| formula | case | method | remark | result |
|---|---|---|---|---|
| bare (101̄0) face of AlN | surface N atom (bonded to 3 Al, and to Si of the adsorbate; 0.2 Å above the adsorbate-free surface's top heavy atom) beside reacted SiMe3(NMe2) (split into C4H12NSi (on Al and N) and CH3 (on Al)), coverage 1.08 × 10¹⁴ cm⁻² | r²SCAN ΔSCF on r²SCAN+rVV10 geometries | its lab check passed, but had no case like this; other products may be lower | core-level N 1s binding energy (from the vacuum level of the adsorbate-free surface, calibrated to one measured line) 402.08 eV; core-level N 1s binding-energy shift (relative to the substrate's own line) 0.98 eV; initial-state part of the N 1s shift (relative to the substrate's own line) 0.83 eV; final-state (screening) part of the N 1s shift (relative to the substrate's own line) 0.15 eV |
| OH-terminated m-HfO₂(001) (7.6 bridging OH nm⁻²) | N atom (in C6H16HfN2; bonded to 2 C and Hf, and to Hf of the surface) of the adsorbed product of the step O-H* + O-Hf(NEtMe)3* → (O)2Hf(NEtMe)2* + HNEtMe (earlier: Hf(NEtMe)4 binds at O-H and loses NEtMe as HNEtMe), coverage 0.95 × 10¹⁴ cm⁻² | PBEsol ΔSCF on r²SCAN+rVV10 geometries | its lab check passed, but had no case like this; the product may have lower forms | core-level N 1s binding energy (from the vacuum level of the adsorbate-free surface, calibrated to one measured line) 402.97 eV |
| amorphous Si3N4 with 4.3 NH2 and 4.3 NH per nm² | surface N atom (bonded to 4 Si; 4.0 Å below the adsorbate-free surface's top heavy atom) beside reacted NF3 (split into N2 (with N from the slab, with no bond to the surface), 2 × F (on Si) and HF (with H from the slab, with no bond to the surface)), coverage 0.86 per nm² | PBEsol ΔSCF on r²SCAN+rVV10 geometries | its lab check passed, but had no case like this; one small patch, and a learned potential made the glass; the surface is metastable, as it has a lower form; other products may be lower | core-level N 1s binding energy (from the vacuum level of the adsorbate-free surface, calibrated to one measured line) 401.95 eV; core-level N 1s binding-energy shift (relative to the substrate's own line) 0.78 eV |
| Ru(0001) (clean surface) | N atom (in C6H18HfN3; bonded to 2 C and Hf) of the adsorbed product of the step Hf(NMe2)4 → Hf(NMe2)3* + NMe2*, coverage 0.99 × 10¹⁴ cm⁻² | r²SCAN ΔSCF on r²SCAN+rVV10 geometries | its lab check passed, but had no case like this; the product may have lower forms; the hole is probably overscreened in this small cell | core-level N 1s binding energy (from the Fermi level, calibrated to one measured line) 398.04 eV |
| (101) surface of α-cristobalite SiO₂ with a single-silanol density of 4.9 nm⁻² | N atom (in C6H18HfN3OZn; bonded to 2 C and Hf; one of 2 alike) of the adsorbed product of the step Zn-O-H* + Hf(NMe2)4 → Zn-O-Hf(NMe2)3* + HNMe2 (earlier: ZnMe2 binds at O-H and loses Me as CH4, then H2O replaces the grafted group's Me with OH, releasing CH4), coverage 0.61 × 10¹⁴ cm⁻² | PBEsol ΔSCF on r²SCAN+rVV10 geometries | its lab check passed, but had no case like this; the product may have lower forms | core-level N 1s binding energy (from the vacuum level of the adsorbate-free surface, calibrated to one measured line) 403.79 eV |
| bare (110) face of NiAl | N atom (bonded to 2 Ni and 3 Al of the surface) of adsorbed atomic N, coverage 1.08 × 10¹⁴ cm⁻² | RPBE ΔSCF on r²SCAN+rVV10 geometries | its lab check passed, but had no case like this; a bond of the surface opens | core-level N 1s binding energy (from the Fermi level, calibrated to one measured line) 396.74 eV |
| TaN(001)/a-Al₂O₃/TaN(001) stack with 4.8 extra O atoms per nm² | N atom (bonded to 5 Ta at 2.06 to 2.26 Å; in the electrode's outer plane) in a stack | LAK ΔSCF on r²SCAN geometries | atoms' shifts narrowly missed their lab check; one small model of the interface; the stack has a lower, rebuilt form | core-level N 1s binding energy (from the Fermi level, calibrated to one measured line) 397.97 eV; core-level N 1s binding-energy shift (relative to the mean line inside the electrode) -0.13 eV |
| gaseous methylhydrazine (MeNHNH2) | N atom (bonded to 2 H and N), free molecule | RPBE ΔSCF on r²SCAN+rVV10 geometries | - | core-level N 1s binding energy (from the vacuum level, calibrated to one measured line) 405.64 eV; core-level N 1s binding-energy shift (relative to N bonded to 3 H in gaseous NH3) 0.12 eV |
| Mo(110) (clean surface) | N atom (in C4H12N2Sn; bonded to 2 C and Sn, and to Mo of the surface) of reacted Sn(NMe2)4 (split into C4H12N2Sn (on Mo) and 2 × C2H6N (on Mo)), coverage 0.89 × 10¹⁴ cm⁻² | PBEsol ΔSCF on r²SCAN+rVV10 geometries | its lab check passed, but had no case like this; other products may be lower | core-level N 1s binding energy (from the Fermi level, calibrated to one measured line) 398.61 eV |
| bare Si(100) slab with p(2×2) dimer buckling | N atom (in C6H18N3Sn; bonded to 2 C and Sn, and to Si of the surface; one of 2 alike) of reacted Sn(NMe2)4 (split into C6H18N3Sn (on Si) and C2H6N (on Si)), coverage 0.85 × 10¹⁴ cm⁻² | PBEsol ΔSCF on r²SCAN+rVV10 geometries | its lab check passed, but had no case like this; other products may be lower | core-level N 1s binding energy (from the vacuum level of the adsorbate-free surface, calibrated to one measured line) 404.37 eV |
| CoSi₂(111) (bare, Si-Co-Si termination) | N atom (in C6H18N3Si; bonded to 2 C and Si, and to Si of the surface; one of 2 alike) of reacted SiH(NMe2)3 (split into C6H18N3Si (on Co and Si) and H (on Co)), coverage 0.91 × 10¹⁴ cm⁻² | r²SCAN ΔSCF on r²SCAN+rVV10 geometries | its lab check passed, but had no case like this; other products may be lower | core-level N 1s binding energy (from the Fermi level, calibrated to one measured line) 399.61 eV |
| bare (101̄0) face of GaN | surface N atom (bonded to 3 Ga, and to In of the adsorbate; level with the adsorbate-free surface's top heavy atom) beside reacted InMe3 (split into CH3In (on Ga and N), CH3 (on N) and CH3 (on Ga)), coverage 1.01 × 10¹⁴ cm⁻² | HSE06 ΔSCF on r²SCAN+rVV10 geometries | its lab check passed, but had no case like this; other products may be lower | core-level N 1s binding energy (from the vacuum level of the adsorbate-free surface, calibrated to one measured line) 401.77 eV; core-level N 1s binding-energy shift (relative to the substrate's own line) -0.02 eV |